DFT results

Task: estimate the ωB97M-V//ωB97X-D3(BJ) result for gaseous SiF2ClBr (name: bromochlorodifluorosilane).
Answer: change in the cation's energy on relaxing from the neutral's geometry -0.47 eV

Q: What does transition-state theory on r2SCAN+rVV10 give for the reaction O-H* + MoOF4 → O-MoF4(OH)* on amorphous MoO3, OH coverage 4.1 nm⁻² (native MoOx model) (1.46 nm² cell, gas at 10 Pa) (remark: this method missed its lab check on sticking probabilities; an upper limit; from a constrained structure, not a true saddle; one patch of a glass that a learned potential made; with estimated vibrations)?
A: The log10 of the prefactor of the reaction from the adsorbed state in s⁻¹ (250 °C) is 13.0 and the log10 of the rate constant of the reaction from the adsorbed state in s⁻¹ (250 °C) is 3.4.

Q: What does transition-state theory on optB88-vdW//r2SCAN+rVV10 give for H2 adsorbed on amorphous Ta2O5 surface of 4.7 OH/nm² carrying the O-MoO2Cl* product of the MoO2Cl2 step O-H* + MoO2Cl2 → O-MoO2Cl* + HCl (1.27 nm² cell, gas at 10 Pa) (remark: not checked against measurements; one patch of a glass that a learned potential made; the precursor's own reaction is doubtful; the reference surface relaxed to a lower form; the slab has a lower form)?
A: The log10 of the equilibrium fractional coverage by the intact molecule, ignoring reactions (250 °C) is -7.8.

Task: estimate the r2SCAN+rVV10 result for the etch step (*O)Si(OH)3 + H2O(g) → *OH + Si(OH)4(g) (H2O breaking the last Si-O back bond; once the site has reacted with 1 H2O) on α-quartz SiO2(0001) slab at a geminal hydroxyl coverage of 9.7 OH/nm² (1.44 nm² cell) (remark: not checked against measurements).
Answer: adsorption energy before reaction (negative if bound) -0.68 eV, reaction energy (from the separated reactants to the separated products) 1.16 eV, reaction energy (from the separated reactants to the separated products, at the best site found) 0.90 eV and reaction energy (from the separated reactants to the adsorbed products, before desorption) -0.35 eV

Q: What does optB88-vdW//rev-vdW-DF2 give for CH2CH on O-precovered Mo(110) (8.0 O/nm²) (1.12 nm² cell) (remark: the same calculation in rev-vdW-DF2 missed its lab check on clean surfaces; the layer rearranges into a higher form than its reference, and a lower one may exist)?
A: The formation energy (against CH4(g) and H2(g)) is 1.76 eV.

Task: estimate the detailed balance with unit sticking on rev-vdW-DF2 result for CH3I adsorbed on Ni/Si-terminated NiSi(111) (remark: this method missed its lab check on binding energies).
Answer: log10 of the desorption rate constant in s⁻¹ (200 °C) 8.9, log10 of the desorption rate constant in s⁻¹ (300 °C) 9.9 and log10 of the desorption rate constant in s⁻¹ (400 °C) 10.6

Task: estimate the rev-vdW-DF2 result for the reaction CH3N(CH3)CHC(CH3)O* → CH3N(CH)CH3* + CH3CO* on Ni-terminated δ-Ni2Si(100) (axes b < a < c).
Answer: C-C distance in the transition state (breaking bond) 1.81 Å, magnitude of the transition state's imaginary frequency (rigid slab) 380 cm-1, net Bader charge on the adsorbate in the transition state -0.33 e and zero-point correction to the forward barrier -0.11 eV

Q: What does rev-vdW-DF2 give for the band of the C-C stretch of CH3 bonded to C (mixed with the N-C stretch of CH3 bonded to N; the higher in wavenumber of 2 such; one mode per cell) at the reacting site after the step O-H* + Hf(NEtMe)4 → O-Hf(NEtMe)3* + HNEtMe on Ge(100)-(2×1) with 0.5 ML OH and 0.5 ML H (one of each on every dimer, OH all on one side of the row) (1.3 nm² cell) (remark: the product may have lower forms)?
A: The mean length of the stretching bonds is 1.521 Å.

Task: estimate the transition-state theory on optB88-vdW//r2SCAN+rVV10 result for the reaction HfCl4 → HfCl3* + Cl* at a full inhibitor layer of 3-hexyne (bound by hexyne → C6H9* + H*; 2.6 per nm²), less one molecule per cell, on clean C54-TiSi2(001) (1.57 nm² cell, gas at 10 Pa) (remark: not checked against measurements; from a constrained structure, not a true saddle; the slab has a lower form; with estimated vibrations).
Answer: Arrhenius activation energy of the reaction from the adsorbed state (250 °C) 0.95 eV, log10 of the rate constant of the reaction from the adsorbed state in s⁻¹ (250 °C) 4.0, log10 of the reverse rate constant in s⁻¹ (250 °C) 8.6 and log10 of the forward rate per site in s⁻¹, ignoring the reverse reaction (250 °C) 3.7

Q: What does HSE06 + transition-state theory with a kT/h prefactor give for an O vacancy near the interface of amorphous SiO2 on amorphous InGaZnO4 (model 2) (0.4 Å into the amorphous SiO2 from interface 1, total charge +1, reaction: H in the O vacancy → the vacancy + H on a nearby anion) (remark: one path at one site in one model; an end point may not be fully relaxed; may include a change elsewhere in the stack; more than one step, with one saddle converged; not checked against measurements)?
A: The log10 of the zero-point-corrected forward rate per second (at 125 °C) is -16.5 and the log10 of the zero-point-corrected forward rate per second (at 400 °C) is -4.2.

Q: What does HSE06 on r2SCAN geometries give for Mg_i at a perfect screw dislocation on the basal plane of GaN (P63mc, no. 186) (Burgers vector 1/3⟨11-20⟩, line along ⟨11-20⟩, core structure: shuffle set, in the middle of a six-membered ring, one defect per 12.7 Å of line) (remark: the same calculation in r2SCAN missed its lab check in Si)?
A: The binding energy to the dislocation (positive if they attract, Fermi level 0.16 eV above the valence band) is 1.33 eV and the binding energy to the dislocation (positive if they attract, Fermi level 2.98 eV above the valence band) is 4.26 eV.

Q: What does r2SCAN-D4/SMD//B3LYP-D4 give for the aqueous HCl etch reaction that breaks the Al-O bond of [Al(OH)3-OSi(OH)3]⁻ (Al-silicate model cluster) (3 further explicit waters, etchant at 1 mol/L, its parts already together, a path on which the metal first binds the new group) (remark: this method missed its lab check; the metal has fewer neighbors than in many solids, so may react far more easily than its film; the metal may hold too few waters; ωB97M-V's barriers on metals are below measured ones; forms with a further bridge, which can be much lower, were left out)?
A: The Gibbs energy barrier at 25 °C (largest rise from the reactants or any minimum reached first) is 53.1 kJ/mol and the log10 of the Eyring rate per bond in s⁻¹ (25 °C, 1 mol/L of preassociated etchant) is 3.5.

Task: estimate the r2SCAN+rVV10 result for wurtzite GaN with Ca on 4.17% of the cation sites and Ti on 4.17% of the cation sites (stress-free, one quasi-random Ga44Ca2Ti2N48 cell).
Answer: mean Bader charge of Ga 1.66 e, mean Bader charge of Ca 1.45 e, mean Bader charge of Ti 2.05 e and mean Bader charge of N -1.67 e

Task: estimate the r2SCAN+rVV10 result for single Al atom on free-standing graphene with a six-atom vacancy (one ring removed) whose 6 edge atoms are each terminated by one H (at the transition state for passing through).
Answer: distance from the sheet's mid-plane 0.01 Å, Bader charge of Al 1.53 e, Hirshfeld moment of Al 0.56 μB, net spin moment 1 μB, shortest Al-C distance 1.97 Å and deformation energy of the sheet 3.56 eV

Task: estimate the r2SCAN + Boltzmann transport with a constant relaxation time result for CuBe2 (Fd-3m) (r2SCAN structure) (remark: this method missed its lab check on Hall coefficients for a constant mean free path; the mean Hall coefficient's sign depends on the scattering that is assumed).
Answer: ordinary weak-field Hall coefficient at 295 K (negative if electron-like) -0.214 ×10⁻¹⁰ m³/C

Q: What does HSE06 hybrid DFT give for a substitutional fluorine impurity at the oxygen site paired with an interstitial nitrogen atom in baddeleyite-type HfO2 (in its lowest form at each charge) (remark: the pair may not be bound; not checked against measurements)?
A: The transition level above valence band (+3/+2) is 1.88 eV, the pressure coefficient of the transition level's height above the valence band (+3/+2) is -20 meV/GPa and the pressure coefficient of the transition level's depth below the conduction band (+3/+2) is 20 meV/GPa.

Q: What does r2SCAN-D4//ωB97X-D3(BJ) give for the F-loss channel forming NiH⁻ in DEA to gaseous NiHF (remark: not checked against measurements; a ground state's spin is unsure)?
A: The thermochemical threshold energy at 0 K is 3.94 eV.

Q: What does rev-vdW-DF2 give for a 6-atom copper cluster supported on monolayer HfS2 in the 1T phase (unreacted with the surface) (remark: the same calculation in r2SCAN+rVV10 missed its lab check; the flat form isn't level)?
A: The energy of the heaped or upright form less the flat-lying form is -0.28 eV.

Task: estimate the r2SCAN meta-GGA result for an In atom (with a share of the trapped electrons; neighbours O at 2.11, 2.21, 2.23 and 2.35 Å; nearest metal Zn at 2.58 Å; 2.5 Å from the defect) at interstitial H (charge -1; as a hydroxyl; nearest metals In at 2.5 Å, In at 2.5 Å, In at 2.7 Å, Zn at 2.8 Å and Zn at 2.8 Å) in amorphous InGaZnO4 (cooled at 3 K/ps) (remark: such values missed their lab check, which had only other elements; a learned potential made the glass; it may ionize in a larger cell; metals trap two of the electrons, and in HSE06 such forms are almost never as stable as charge +1; includes a lasting rearrangement of the glass).
Answer: quadrupole coupling C_Q of ¹¹⁵In -320 MHz and field-gradient asymmetry η 0.60

Q: What does CCSD(T)//ωB97X-D3(BJ) give for the gas-phase ion-pair formation e⁻ + Zr(OMe) → Zr⁺ + OCH3⁻ + e⁻ (remark: not checked against measurements; an atom's spin-orbit lowering may be too small)?
A: The thermochemical threshold energy at 0 K is 10.03 eV.

Q: What does r2SCAN+rVV10 give for ZrO2 + 6.25 at.% Y (cation basis), orthorhombic Pbca, antipolar, with 1.56% of O sites empty to balance the dopant charge (clamped to the polar phase's (001) plane at -1% biaxial strain, in its own lowest orientation, one quasi-random Zr30Y2O63 cell) (remark: not checked against measurements)?
A: The shortest edge of the pseudocubic cell is 5.026 Å, the middle edge of the pseudocubic cell is 5.136 Å and the longest edge of the pseudocubic cell is 5.228 Å.

Q: What does r2SCAN+rVV10 give for the etch step *TaOF2 + *F → TaOF3(g) (the Ta is an adatom, and takes F from the terrace) on Ta(110) with 0.8 F/nm² on the terrace (1.23 nm² cell) (remark: not checked against measurements; a higher saddle may lie on the way; its electronic state is in doubt)?
A: The activation barrier is 0.69 eV and the reverse barrier (from the adsorbed products) is 0.21 eV.

Q: What does binary-encounter-Bethe (BEB) theory on Hartree-Fock orbitals with an ωB97M-V threshold give for gaseous MgH (name: magnesium monohydride) (remark: not checked against measurements)?
A: The total electron-impact ionization cross section at 50 eV is 4.64 Å², the total electron-impact ionization cross section at 70 eV is 4.21 Å², the total electron-impact ionization cross section at 100 eV is 3.60 Å², the total electron-impact ionization cross section at 200 eV is 2.40 Å², the total electron-impact ionization cross section at 500 eV is 1.23 Å² and the total electron-impact ionization cross section at 1000 eV is 0.709 Å².

Task: estimate the PBEsol on HSE06 geometries result for a substitutional oxygen impurity at the carbon site paired with a substitutional oxygen impurity at the carbon site in 4H-SiC (4H polytype, charge +1, spin 1/2, on the hexagonal site of C and the hexagonal site of C, about C1 symmetry, nucleus: O with 2 Si at 1.68 to 1.71 Å, part of the defect, 2.32 Å from the atom with the most spin) (remark: this charge is never the stable one).
Answer: isotropic ¹⁷O hyperfine coupling a -66.4 MHz, axial ¹⁷O hyperfine coupling b (A∥ = a + 2b) -7.88 MHz and net spin on the atom (in its Voronoi cell) 0.072 electrons

Q: What does RPBE//r2SCAN+rVV10 give for the reaction OH(surface) + HCl(g) → Cl(surface) + H2O(g) on Cl-exchanged β-Si3N4(0001) (initially 6.0 OH and 6.0 NH per nm², 2.0 OH per nm² replaced by Cl) (1.50 nm² cell) (remark: not checked against measurements; the starting surface has a lower form)?
A: The mean reaction energy (from zero up to this coverage) is 0.24 eV and the mean reaction energy (from 0.7 per nm² up to this coverage) is 0.21 eV.

Task: estimate the PBE0-D3(BJ)//ωB97X-D3(BJ) result for the gas-phase EI fragmentation TaI4 + e⁻ → [TaI3]⁺ + I + 2e⁻ (remark: not checked against measurements; includes a large, rough spin-orbit shift).
Answer: thermochemical threshold energy at 0 K 10.17 eV

Task: estimate the rev-vdW-DF2 result for surface-bound AlF on aluminum-terminated Al3Ti(110).
Answer: zero-point energy change on adsorption 0.04 eV, net Bader charge on the adsorbate -0.21 e, work function change on adsorption (one adsorbate per 1.4 nm²) 0.29 eV and highest harmonic wavenumber of the adsorbate 798 cm-1

Task: estimate the r2SCAN with half a core hole result for an O atom (neighbours Zn at 1.99 Å (which has 5 O), Zn at 2.04 Å (4 O), Zn at 2.08 Å (4 O), In at 2.19 Å (6 O)) in amorphous In-Zn oxide (In:Zn = 1:3) (defect-free, quenched sample 4, 1 eV broadening, energy scale calibrated to ZnO's measured peak) (remark: not checked against measurements; a learned potential made the glass).
Answer: peak cross-section of the O K-edge absorption (1st of 3 peaks) 0.96 Mb, peak cross-section of the O K-edge absorption (2nd of 3 peaks) 1.03 Mb and peak cross-section of the O K-edge absorption (3rd of 3 peaks) 0.60 Mb

Q: What does HSE06 on r2SCAN geometries give for an O atom (bonded to 1 In and 3 Zn; 3.90 Å from the defect) at an O vacancy holding two H (charge +2; as one H on metal and a hydroxyl; the missing O was bonded to 1 In, 1 Ga and 2 Zn; nearest metals In at 2.0 Å, Zn at 2.2 Å, Zn at 2.4 Å, Ga at 2.6 Å and Zn at 3.5 Å) in amorphous 1:1:2 indium-gallium-zinc oxide (remark: such values missed their lab check; a learned potential made the glass; includes a lasting rearrangement of the glass)?
A: The quadrupole coupling C_Q of ¹⁷O is -1.01 MHz.

Q: What does harmonic transition-state theory on r2SCAN+rVV10//rev-vdW-DF2 give for the reaction AlBrI3* → AlI3* + Br* on Al-terminated Al3Ta(110) (remark: the same calculation in rev-vdW-DF2 missed its lab check on barriers)?
A: The log10 of the backward rate constant in s⁻¹ (300 °C, per site at unit coverages) is 5.1.

Q: What does a collision-limit estimate on ωB97M-V//PBE0-D3(BJ) give for the gas-phase reaction GaEt3(NH3) → GaEt3 + NH3 (remark: not checked against measurements)?
A: The log10 of an upper bound on the high-pressure rate constant in s⁻¹ (200 °C) is 9.7, the log10 of an upper bound on the high-pressure rate constant in s⁻¹ (300 °C) is 11.0 and the log10 of an upper bound on the high-pressure rate constant in s⁻¹ (400 °C) is 11.8.

Q: What does r2SCAN-D4//ωB97X-D3(BJ) give for electron ionization of gaseous InF(OH) with neutral loss of InF to leave OH⁺ and 2 free electrons (remark: not checked against measurements)?
A: The thermochemical threshold energy at 0 K is 14.63 eV.